S on Si's site with added H near the interface of Si4O5N2 on Si(001), 2.9 Å into the Si from interface 1 by r2SCAN (remark: one site in one model; not checked against measurements) => E(products) − E(reactants) for passivation by atom exchange with molecular H₂, with εF at silicon midgap -0.60 eV
elementary step MoO₂Cl₂* + B* ⟶ MoO₂Cl* + BCl* on B-precovered Mo(110) at 23.2 B per nm², supercell area of 1.12 nm² by optB88-vdW//rev-vdW-DF2 (remark: the same calculation in rev-vdW-DF2 missed its lab check on clean surfaces' barriers; the barrier may be far too high, as the path may not begin at the reactant's lowest pose) => ΔE‡ from the separately adsorbed reactants 1.14 eV, change in transition-state energy from the clean surface, with both energies relative to the gas 2.47 eV
SiO₂/Si(001) interface, O atom (bonded to 2 Si at 1.63 to 1.65 Å with an angle of 135°; 3.3 Å from the defect's centre; 0.2 Å into the amorphous SiO2 from the interface) at a Si dangling bond (backed by three Si, a centre of the Pb family) (charge 0; spin moment 1 μB; 1.0 Å into the Si from the interface) in a stack by r2SCAN ΔSCF on HSE06 geometries (remark: atoms' shifts narrowly missed their lab check; one small model of the interface; the mean of any spin-split line) => O 1s core-electron binding energy shift (ΔCEBE), zeroed at the interior average of the amorphous SiO₂ film without the defect -1.03 eV
β-Si3N4 (P63/m), vanadium (V, which isn't a vacancy) on Si's site, charge 0, spin 1/2, about Cs symmetry, nucleus: Si with 4 N at 1.72 to 1.73 Å, 3.08 Å from the atom with the most spin by PBEsol on HSE06 geometries => site spin magnetisation (Voronoi-cell integration) 0.004 electrons